DFT results

DFT (r2SCAN) predicts that α-Ga$_{2}$O$_{3}$ (R-3c) containing 2.6×10²¹ cm⁻³ substitutional Ta on Ga sites (6.25% site fraction) (periodic array of neutral dopants, at the undoped r2SCAN lattice, no spin-orbit coupling) (remark: not checked against measurements; dopant states pin the Fermi level, so the carrier count is an estimate) has a mean energy of the minority-spin Ta d level in the conduction band relative to the VBM of 6.34 eV, a minority-spin Ta d resonant band minimum in the conduction band relative to the VBM of 5.92 eV, a top of the spin-minority Ta d states lying in the conduction band relative to the valence band maximum of 6.79 eV, an occupation of the minority-spin Ta d state in the CB of 0.0 % and a Ta site projection of the spin-minority Ta d-derived conduction-band state of 63 %.